Calculations on tetragonal MnPd$_4$ (space group I4/m) with r²SCAN yield a magnetization μ_0M (r2SCAN) of 0.00 T.

With r²SCAN, we obtain for orthorhombic Mn$_3$Pd$_5$ (space group Cmmm) a magnetization μ_0M (r2SCAN) of 0.41 T and a self-consistent r2SCAN energy-product limit of 33 kJ/m³.

Calculations on hexagonal HfFe$_3$B$_2$ (space group P6/mmm) with r²SCAN yield a magnetization μ_0M (r2SCAN) of 0.79 T, a self-consistent r2SCAN anisotropy field of 3.7 T, a self-consistent r2SCAN energy-product limit of 126 kJ/m³ and a magnetic hardness parameter κ (self-consistent r2SCAN) of 1.52.

Calculations on tetragonal CaFeC (space group P4/nmm) with r²SCAN yield a magnetization μ_0M (r2SCAN) of 0.00 T.

Calculations on rhombohedral Co$_4$GaGe$_3$ (space group R3) with r²SCAN yield a magnetization μ_0M (r2SCAN) of 0.36 T.

Calculations on tetragonal LaFe$_9$Si$_4$ (space group I4/mcm) with r²SCAN yield a magnetization μ_0M (r2SCAN) of 1.34 T, a self-consistent r2SCAN anisotropy field of -1.9 T, a self-consistent r2SCAN energy-product limit of 0 kJ/m³ and a magnetic hardness parameter κ (self-consistent r2SCAN) of 0.00.

Calculations on hexagonal Fe$_6$Ge$_2$Si (space group P$\bar{6}$2m) with r²SCAN yield a magnetization μ_0M (r2SCAN) of 1.41 T, a self-consistent r2SCAN anisotropy field of -0.8 T, a self-consistent r2SCAN energy-product limit of 0 kJ/m³ and a magnetic hardness parameter κ (self-consistent r2SCAN) of 0.00.

With r²SCAN, we obtain for trigonal Fe$_7$Co$_2$ (space group P$\bar{3}$m1) a magnetization μ_0M (r2SCAN) of 2.50 T, a self-consistent r2SCAN anisotropy field of 0.2 T, a self-consistent r2SCAN energy-product limit of 403 kJ/m³ and a magnetic hardness parameter κ (self-consistent r2SCAN) of 0.21.

With r²SCAN, we obtain for tetragonal Sc$_5$MgCo$_4$ (space group P4/mmm) a magnetization μ_0M (r2SCAN) of 0.10 T.

With r²SCAN, we obtain for tetragonal PbVO$_3$ (space group P4mm) a magnetization μ_0M (r2SCAN) of 0.00 T.

With r²SCAN, we obtain for tetragonal CaFeB (space group P4/nmm) a magnetization μ_0M (r2SCAN) of 0.22 T.

With r²SCAN, we obtain for tetragonal GdTe$_2$ (space group P4/nmm) a magnetization μ_0M (r2SCAN) of 0.00 T.

With r²SCAN, we obtain for orthorhombic Fe$_2$MnGa (space group Immm) a magnetization μ_0M (r2SCAN) of 1.92 T, a self-consistent r2SCAN anisotropy field of 0.2 T, a self-consistent r2SCAN energy-product limit of 315 kJ/m³ and a magnetic hardness parameter κ (self-consistent r2SCAN) of 0.25.

Calculations on rhombohedral Mo$_6$Co$_7$ (space group R$\bar{3}$m) with r²SCAN yield a magnetization μ_0M (r2SCAN) of 0.81 T, a self-consistent r2SCAN anisotropy field of -2.9 T, a self-consistent r2SCAN energy-product limit of 0 kJ/m³ and a magnetic hardness parameter κ (self-consistent r2SCAN) of 0.00.

With r²SCAN, we obtain for Ce3Fe2Ni7 (space group R-3m) a magnetization μ_0M (r2SCAN) of 0.31 T.

Calculations on VS (space group P63/mmc) with r²SCAN yield a magnetization μ_0M (r2SCAN) of 0.00 T.

With r²SCAN, we obtain for tetragonal Co$_2$B (space group I4/mcm) a magnetization μ_0M (r2SCAN) of 1.23 T, a self-consistent r2SCAN anisotropy field of -4.3 T, a self-consistent r2SCAN energy-product limit of 0 kJ/m³ and a magnetic hardness parameter κ (self-consistent r2SCAN) of 0.00.

Calculations on Fe6CoSi (space group R-3m) with r²SCAN yield a magnetization μ_0M (r2SCAN) of 2.15 T, a self-consistent r2SCAN anisotropy field of 1.2 T, a self-consistent r2SCAN energy-product limit of 923 kJ/m³ and a magnetic hardness parameter κ (self-consistent r2SCAN) of 0.52.

With r²SCAN, we obtain for Fe3PbGe2 (space group Cmmm) a magnetization μ_0M (r2SCAN) of 0.00 T.